| Formula | Symmetry | measured | Method | Remark | Pugh's ratio B/G | Longitudinal sound velocity [km s⁻¹] | Speed of sound (transverse waves) [km s⁻¹] | Average sound velocity [km s⁻¹] | T_D [K] | κ_min [W/m-K] |
|---|---|---|---|---|---|---|---|---|---|---|
| trigonal P | P-3m1, No. 164 | P (red): Debye temperature = 800 K (298 K) | r²SCAN+rVV10 | - | 1.15 | 5.53 | 3.51 | 3.86 | 413 | 0.90 |
| tetragonal barium lanthanum bismuth nitride Ba2La4Bi3N2 | I4/mmm, No. 139 | - | r²SCAN+rVV10 | metallic, and in good metals electrons carry most of the heat | 1.94 | 3.53 | 1.95 | 2.17 | 204 | 0.41 |
| SrMg(SO4)2 | R-3 | - | DFT (r2SCAN) | - | 1.54 | 5.77 | 3.40 | 3.77 | 494 | 1.4 |
| orthorhombic scandium iron gallium carbide ScFe2GaC | Cmcm, No. 63 | - | DFT (r2SCAN) | metallic, and in good metals electrons carry most of the heat | 2.57 | 5.84 | 2.96 | 3.31 | 418 | 1.2 |